First-principles data

| formula | symmetry | method | result | measured |
|---|---|---|---|---|
| monoclinic ReMoTe₂ | Pm, no. 6 | r2SCAN+rVV10 | crystal density 8.33 g/cm3; energy above the lowest-energy combination of other phases 70 meV atom⁻¹; cohesive energy E_c 4.91 eV per atom; total DOS at the Fermi energy 0.29 per eV per atom | - |
| hexagonal Sn₂TaSc₂B₄ | P-6m2, no. 187 | r²SCAN | crystal density 7.25 g/cm3; energy above the lowest-energy combination of other phases 93 meV atom⁻¹; cohesive energy E_c 5.95 eV per atom; total DOS at the Fermi energy 0.22 per eV per atom | - |
| AcTe | Fm-3m | r2SCAN+rVV10 | crystal density 7.94 g/cm3; energy above the lowest-energy combination of other phases -109 meV atom⁻¹; cohesive energy E_c 4.94 eV per atom; total DOS at the Fermi energy 0.62 per eV per atom | - |
| tetragonal SnLi₂GeS₄ | I-42m, no. 121 | r2SCAN+rVV10 | crystal density 3.45 g/cm3; energy above the lowest-energy combination of other phases 30 meV atom⁻¹; cohesive energy E_c 3.76 eV per atom | - |
| Ac2RuZn | Fm-3m | r²SCAN | crystal density 9.58 g/cm3; energy above the lowest-energy combination of other phases 150 meV atom⁻¹; cohesive energy E_c 3.79 eV per atom; total DOS at the Fermi energy 0.68 per eV per atom | - |
| Ta2O5 | C2 | r²SCAN | crystal density 9.34 g/cm3; energy above the lowest-energy combination of other phases 413 meV atom⁻¹; cohesive energy E_c 6.98 eV per atom | Ta2O5 (phase not stated): density = 7.93 g/cm³ (298 K), cohesive energy = 7.16 eV per atom (atomization enthalpy at 298 K, from measured heats, thermochemical cycle) |
| orthorhombic HgRuCsAs | Cmce, no. 64 | r²SCAN | crystal density 7.11 g/cm3; energy above the lowest-energy combination of other phases 21 meV atom⁻¹; cohesive energy E_c 2.98 eV per atom; total DOS at the Fermi energy 0.64 per eV per atom | - |
| cubic OsTi₆Sb | Pm-3, no. 200 | r²SCAN | crystal density 7.49 g/cm3; energy above the lowest-energy combination of other phases 77 meV atom⁻¹; cohesive energy E_c 5.21 eV per atom; total DOS at the Fermi energy 1.22 per eV per atom | - |